Calculated properties

Task: estimate the DD-r2SCAN result for a sulfur–silicon defect pair (S_O–Si_Hf) in m-hafnium oxide (lowest-energy structure taken separately for each charge) (remark: not checked against measurements).
Answer: relaxation volume (charge 0) 9.6 Å³, slope of the formation energy with tensile biaxial strain in the (001) plane (charge 0) 21 meV/% and slope of the formation energy with tensile strain under uniaxial stress along [100] (charge 0) -42 meV/%

Q: What does harmonic transition-state theory on rev-vdW-DF2 give for the reaction Ti(Cp)* + H* → Ti* + CpH* on Si/Ti-terminated Ti5Si3(0001) (remark: this method missed its lab check on barriers; the program warned about an electronic state; the path's real top is probably higher; only an estimate, as no saddle converged)?
A: The log10 of the forward rate constant in s⁻¹ (200 °C, per site at unit coverages) is -20.2, the log10 of the forward rate constant in s⁻¹ (300 °C, per site at unit coverages) is -14.6, the log10 of the forward rate constant in s⁻¹ (400 °C, per site at unit coverages) is -10.6 and the log10 of the backward rate constant in s⁻¹ (300 °C, per site at unit coverages) is 3.0.

Q: What does PBEsol ΔSCF on r2SCAN+rVV10 geometries give for a Co atom (bonded to 6 C, and to 3 Ir of the surface) of intact adsorbed CoCp2 on Ir(111) (clean surface) (surface concentration Γ = 0.98 nm⁻²) (remark: not checked against measurements; partly dissociated, with a bond stretched by over 18%; may be in another magnetic state; less sure for a transition metal in a compound)?
A: The core-level Co 2p3/2 binding-energy shift (relative to Co bonded to 7 C in gaseous CoCp(CO)2, after adding the adsorbate-free surface's work function) is -2.48 eV.

Q: What does RPBE//rev-vdW-DF2 give for the C54-TiSi2(111) surface step SiHCl3(a) → SiCl3(a) + H(a) (Si-terminated, 1.7 C6H6/nm² preadsorbed) (periodic surface cell of 1.82 square nanometres) (remark: any barrier to entering the layer is left out; no saddle, as the path falls straight to the products)?
A: The energy of the proposed path's top relative to the gas-phase reactant is 0.41 eV.

Q: What does HSE06 on r2SCAN+rVV10 geometries give for Zn/Zr co-substituted GaN in the layered hexagonal phase, kept flat, with cation-site fractions of 8.33% and 8.33%, respectively (0% biaxial strain relative to the wurtzite phase's (0001) plane, one Ga40Zn4Zr4N48 SQS cell) (remark: not checked against measurements)?
A: The energy relative to the wurtzite film is 447.4 meV per formula unit.

Task: estimate the HSE06-D3(BJ)//r2SCAN+rVV10 with a CCSD(T) cluster correction result for the etch step (*O)Si(OH)3 + H2O(g) → *OH + Si(OH)4(g) (H2O breaking the last Si-O back bond, with a neighbouring group of the surface as the proton's relay; once the site has reacted with 2 H2O) on α-quartz SiO2(10-10) with 7.6 vicinal silanols per nm² (1.31 nm² cell) (remark: r2SCAN+rVV10 missed its lab check on barriers).
Answer: activation barrier (from the adsorbed state) 2.14 eV, transition-state energy (relative to the separated reactants) 1.40 eV and reverse barrier (from the adsorbed products) 1.61 eV

Task: estimate the TASK result for an oxygen vacancy near the a-SiO2/β-Ga2O3(-201) interface (β-Ga2O3 side of interface 1, 3.7 Å deep, site bound to 3 Ga atoms) (remark: one site in one model; a metastable level in HSE06; not converged with the cell's size; the same calculation in HSE06 missed its lab check).
Answer: transition level above valence band of β-Ga2O3 (+1/0) 1.56 eV

Task: estimate the HSE06 result for Si on C's site next to interstitial H in 4H-SiC (P63mc) (on the quasi-cubic site of C, net spin 0 μB at charge +1 and 1 μB at charge 0, in a metastable form at charge 0) (remark: one charge is never the lowest (negative U); such energies were too low in their lab check).
Answer: vertical emission energy if radiative (electron capture at charge +1) 0.36 eV, vertical photoionization energy (electron release from charge 0) 1.64 eV, vertical emission energy if radiative (hole capture at charge 0) 1.50 eV and vertical photoionization energy (hole release from charge +1) 2.79 eV

Task: estimate the r2SCAN+rVV10 result for the band of the Al-O stretch of OH bonded to two Al (mixed with the bend of OH bonded to two Al; one mode per cell) at the reacting site after the step O-H* + SiPh(OMe)3 → O-SiPh(OMe)2* + MeOH on hydroxyl-terminated α-Al2O3(0001) (15.3 μ-OH/nm²) (slab model with a cell area of 1.4 nm²) (remark: such values missed their lab check in r2SCAN+rVV10; the product may have lower forms; less sure, as it couples to atoms that were held).
Answer: harmonic wavenumber 699 cm-1

Q: What does RPBE//rev-vdW-DF2 give for the reaction Rh(EtCp)(cod)* → Rh(cyclo[CH2CH2CHCHCH2CHCHCH])(EtCp)* + H* on Rh(111) precovered with 1.3 (EtCp) per nm² (1.57 nm² cell, cod: 1,5-cyclooctadiene)?
A: The energy of the transition state less that on the clean surface, both relative to the gas is 0.53 eV.

Q: What does PBEsol give for the band of the symmetric N-H stretch of hydrogen-bonded NH2 bonded to Si (one mode per cell) at the reacting site after the step N-H* + SiMe3(NMe2) → N-SiMe3* + HNMe2 on NH2/NH-terminated β-Si3N4(10-10) (4.5 NH2 nm⁻², 4.5 NH nm⁻²) (slab model with a cell area of 1.3 nm²) (remark: not checked against measurements; the product may have lower forms)?
A: The infrared intensity (per cell, field normal to the surface) is 2.8 km/mol.

Task: estimate the rev-vdW-DF2 result for the band of the C-C stretch of CH3 bonded to C (mixed with the rock of CH3 bonded to C; the higher in wavenumber of 2 such; 3 modes per cell) at the reacting site after the step Si-H* + Hf(NEtMe)4 → Si-Hf(NEtMe)3* + HNEtMe on Si0.5Ge0.5(100)-(2×1):H (one H bonded to each dimer atom) (slab model with a cell area of 1.2 nm²) (remark: not checked against measurements; one random arrangement of the alloy; the product may have lower forms).
Answer: infrared intensity (per cell, field normal to the surface) 3.2 km/mol

Q: What does ωB97M(2) with measured sublimation enthalpies and rev-vdW-DF2's formation energy of the solid give for the reaction Sc(acac)3(g) + SiH3N(CH3)2(g) → ScSi(s) + 9/4 CH3C(O)CHCCH2(g) + CH3NCH2(g) + 15/4 CO(g) + 23/4 H2(g) (acac: acetylacetonate) (remark: the same calculation in ωB97M-V missed its lab check)?
A: The reaction enthalpy at 298 K is 14.26 eV.

Q: What does r2SCAN+rVV10 give for single Y atom on S-deficient freestanding monolayer 1T-TiS2, one S atom removed from the top surface (deposited from above, final relaxed position)?
A: The Bader charge of Y is 1.90 e, the Hirshfeld moment of Y is 0.07 μB, the net spin moment is 4.92 μB, the shortest Y-S distance is 2.46 Å and the shortest Y-Ti distance is 3.35 Å.

Task: estimate the LAK on r2SCAN geometries result for an O atom (bonded to 2 In and 1 Ga; 2.67 Å from the defect) at interstitial H (charge -1; as a hydroxyl; nearest metals Ga at 2.5 Å, In at 2.6 Å, Ga at 2.8 Å, In at 2.9 Å and Ga at 2.9 Å) in amorphous oxide of In and Ga in the atomic ratio 1:2 (remark: such values missed their lab check; a learned potential made the glass; metals trap two of the electrons, and in HSE06 such forms are almost never as stable as charge +1; includes a lasting rearrangement of the glass).
Answer: quadrupole coupling C_Q of ¹⁷O 4.53 MHz

Task: estimate the r2SCAN molecular dynamics result for the recoil ejection of GeCl from the surface of bare p(2×2) buckled-dimer (100) surface of germanium modified by adding 6.3 chlorine atoms per square nanometer (GeCl group with 3 Ge–Ge bonds to the solid and its Ge at 2.03 Å below the outermost atom, launched as a whole with 6.591 eV along the outward normal, 1.28 nm² surface cell, T = 0 K, single trajectory).
Answer: magnetic moment within the GeCl's atomic spheres (at 166.52 fs) 0.00 μB and magnetic moment within the GeCl's atomic spheres (at 202.25 fs) 0.24 μB